WC gives caesium lead bromide [I4/mcm] (remark: doubtful: it includes the strain energy of another functional's geometry) an E − E(Pnma) of 2.87 meV/atom.

PBEsol+DMFT gives Ni7Cu2 [P-62m] a highest long-lived on-site d-electron moment in the paramagnetic (PM) phase of 0.325 μ_B, a maximum short-time (τ = 0) d-shell moment of 1.038 μ_B and an effective mass enhancement of 2.281.